{"formula": "thermal ALD of NiAl on Al-terminated NiAl(100) from NiCp(NO), then AlCl3, then H2", "case": "doses: 10 Pa for 2 s then 100 Pa for 10 s then 100 Pa for 10 s, with 5 s purges", "xc": "a mean-field microkinetic model on r²SCAN+rVV10//rev-vdW-DF2 (worse than guessing on published processes)", "remark": "this model missed its lab check; growth from the precursor alone may be false; the precursor already loosens a ligand as it lands; the model has no sink for the precursor's carbon, so any that stays limits growth; saturation is unsure, as dense layers rebuild the surface; no growth of NiAl, with solid Al2O3 favoured; that may be false, as this functional puts deposition too far uphill; not yet steady", "net Al gain per ALD cycle at a substrate temperature of 100 °C [atoms/nm²]": 0.00, "net Ni gain per ALD cycle at a substrate temperature of 100 °C [atoms/nm²]": 0.00}
{"formula": "thermal ALD of Al3Ti on Al-terminated Al3Ti(110) from Ti(N(CH3)2)2Cl2, then AlH3(N(CH3)3)", "case": "doses: 10 Pa for 2 s then 100 Pa for 10 s, with 5 s purges", "xc": "a mean-field microkinetic model on r²SCAN+rVV10//rev-vdW-DF2 (worse than guessing on published processes)", "remark": "this model missed its lab check; growth from the precursor alone may be false; the model has no sink for the precursor's carbon, so any that stays limits growth; some by-products' volatility is assumed; saturation is unsure, as dense layers rebuild the surface; the cycles deposit an excess of the co-reactant's metal, off the film's composition, with solid AlN favoured; the amount may depend on the film's assumed reach; the co-reactant alone keeps depositing its own metal; the precursor alone deposits more if its residues can form a compound; the cycles swing, perhaps falsely, and their mean is taken", "net Al gain per ALD cycle at a substrate temperature of 400 °C [atoms/nm²]": 240, "net Ti gain per ALD cycle at a substrate temperature of 400 °C [atoms/nm²]": 1.7}
{"formula": "thermal ALD of Al3Sc on Al/Sc-terminated Al3Sc(111) from Sc(N(CH3)2)3, then Al(N(CH3)2)3, then H2", "case": "doses: 10 Pa for 2 s then 100 Pa for 10 s then 100 Pa for 10 s, with 5 s purges", "xc": "a mean-field microkinetic model on rev-vdW-DF2 (worse than guessing on published processes)", "remark": "this model missed its lab check; growth from the precursor alone may be false; the model has no sink for the precursor's carbon, so any that stays limits growth; saturation is unsure, as dense layers rebuild the surface; no growth of Al3Sc, with solid C favoured; that may be false, as this functional puts deposition too far uphill; not yet steady", "net Al gain per ALD cycle at a substrate temperature of 200 °C [atoms/nm²]": 0.0072}
{"formula": "thermal ALD of CuAl2 on Al-terminated θ-CuAl2(001) from [Cu(iPr-amd)]2, then AlH3(N(CH3)3)", "case": "doses: 10 Pa for 2 s then 100 Pa for 10 s, with 5 s purges, iPr-amd: N,N'-diisopropylacetamidinate", "xc": "a mean-field microkinetic model on RPBE//rev-vdW-DF2 (worse than guessing on published processes)", "remark": "this model missed its lab check; the precursor already loosens a ligand as it lands; the model has no sink for the precursor's carbon, so any that stays limits growth; saturation is unsure, as dense layers rebuild the surface; no growth of CuAl2, with solid AlN favoured; that may be false, as this functional puts deposition too far uphill; the co-reactant alone keeps depositing its own metal; a gap in growth may be false, as a full layer can jam in the model", "net Al gain per ALD cycle at a substrate temperature of 100 °C [atoms/nm²]": 0.00, "net Cu gain per ALD cycle at a substrate temperature of 100 °C [atoms/nm²]": 0.00}
{"formula": "thermal ALD of ZrAl3 on Al-terminated D023-ZrAl3(110) from ZrF4, then Al(N(CH3)2)3, then H2", "case": "doses: 10 Pa for 2 s then 100 Pa for 10 s then 100 Pa for 10 s, with 5 s purges", "xc": "a mean-field microkinetic model on rev-vdW-DF2 (worse than guessing on published processes)", "remark": "this model missed its lab check; saturation is unsure, as dense layers rebuild the surface; no growth of ZrAl3, with solid ZrN favoured; that may be false, as this functional puts deposition too far uphill; growth may be false, as a reactant would probably just condense", "net Al gain per ALD cycle at a substrate temperature of 100 °C [atoms/nm²]": 0.00, "net Zr gain per ALD cycle at a substrate temperature of 100 °C [atoms/nm²]": 0.00}
{"formula": "thermal ALD of RuAl on Al-terminated RuAl(100) from Ru(tmm)(CO)3, then Al(C2H5)3", "case": "doses: 10 Pa for 2 s then 100 Pa for 10 s, with 5 s purges, tmm: trimethylenemethane", "xc": "a mean-field microkinetic model on optB88-vdW//rev-vdW-DF2 (worse than guessing on published processes)", "remark": "this model missed its lab check; growth from the precursor alone may be false; the model has no sink for the precursor's carbon, so any that stays limits growth; the cycles deposit an excess of the co-reactant's metal, with solid Al2O3 favoured; the co-reactant alone keeps depositing its own metal", "net Al gain per ALD cycle at a substrate temperature of 300 °C [atoms/nm²]": 22, "net Ru gain per ALD cycle at a substrate temperature of 300 °C [atoms/nm²]": 0.026}
{"formula": "thermal ALD of Ni2Al3 on Al-terminated Ni2Al3(10-11) from Ni(CO)4, then AlI3, then H2", "case": "doses: 10 Pa for 2 s then 100 Pa for 10 s then 100 Pa for 10 s, with 5 s purges", "xc": "a mean-field microkinetic model on optB88-vdW//rev-vdW-DF2 (worse than guessing on published processes)", "remark": "this model missed its lab check; growth from the precursor alone may be false; the model has no sink for the precursor's carbon, so any that stays limits growth; unlimited, CVD-like growth from an endless supply of gas, off the film's composition, with solid C favoured; the precursor alone deposits more if its residues can form a compound; not yet steady", "net Al gain per ALD cycle at a substrate temperature of 300 °C [atoms/nm²]": 0.00, "net Ni gain per ALD cycle at a substrate temperature of 300 °C [atoms/nm²]": 270}
{"formula": "thermal ALD of RhAl on Al/Rh-terminated RhAl(110) using Rh(CH2CHCH2)(CO)2 and then Al(CH3)3", "case": "doses: 10 Pa for 2 s then 100 Pa for 10 s, with 5 s purges", "xc": "a mean-field microkinetic model on r²SCAN+rVV10//rev-vdW-DF2 (worse than guessing on published processes)", "remark": "this model missed its lab check; the model has no sink for the precursor's carbon, so any that stays limits growth; no growth of RhAl, with solid C favoured; that may be false, as this functional puts deposition too far uphill", "net Al gain per ALD cycle at a substrate temperature of 100 °C [atoms/nm²]": 0.00, "net Rh gain per ALD cycle at a substrate temperature of 100 °C [atoms/nm²]": 0.00}
{"formula": "thermal ALD of CuAl on Al/Cu-terminated η2-CuAl(001) (axes b < c < a) from Cu(acac)2, then Al(C2H5)3", "case": "doses: 10 Pa for 2 s then 100 Pa for 10 s, with 5 s purges, acac: acetylacetonate", "xc": "a mean-field microkinetic model on rev-vdW-DF2 (worse than guessing on published processes)", "remark": "this model missed its lab check; growth from the precursor alone may be false; the precursor already loosens a ligand as it lands; the model has no sink for the precursor's carbon, so any that stays limits growth; saturation is unsure, as dense layers rebuild the surface; no growth of CuAl, with solid Al2O3 favoured; that may be false, as this functional puts deposition too far uphill; the co-reactant alone keeps depositing its own metal", "net Al gain per ALD cycle at a substrate temperature of 200 °C [atoms/nm²]": 0.00, "net Cu gain per ALD cycle at a substrate temperature of 200 °C [atoms/nm²]": 0.00}
{"formula": "three-step thermal ALD of CoAl on the Al/Co-terminated (110) surface of CoAl with Co2(CO)8, Al(N(CH3)2)3 and H2 dosed in that order", "case": "doses: 10 Pa for 2 s then 100 Pa for 10 s then 100 Pa for 10 s, with 5 s purges", "xc": "a mean-field microkinetic model on r²SCAN+rVV10//rev-vdW-DF2 (worse than guessing on published processes)", "remark": "this model missed its lab check; growth from the precursor alone may be false; the model has no sink for the precursor's carbon, so any that stays limits growth; the slab's lower magnetic state isn't used; unlimited, CVD-like growth from an endless supply of gas, off the film's composition, with solid C favoured", "net Al gain per ALD cycle at a substrate temperature of 400 °C [atoms/nm²]": 89}
{"formula": "three-step thermal ALD of IrAl on the Al/Ir-terminated (110) surface of IrAl with Ir(acac)3, Al(CH3)2Cl and H2 pulsed in that order", "case": "doses: 10 Pa for 2 s then 100 Pa for 10 s then 100 Pa for 10 s, with 5 s purges, acac: acetylacetonate", "xc": "a mean-field microkinetic model on rev-vdW-DF2 (worse than guessing on published processes)", "remark": "this model missed its lab check; the model has no sink for the precursor's carbon, so any that stays limits growth; some by-products' volatility is assumed; saturation is unsure, as dense layers rebuild the surface; no growth of IrAl, with solid Al2O3 favoured; that may be false, as this functional puts deposition too far uphill", "net Al gain per ALD cycle at a substrate temperature of 100 °C [atoms/nm²]": 0.00}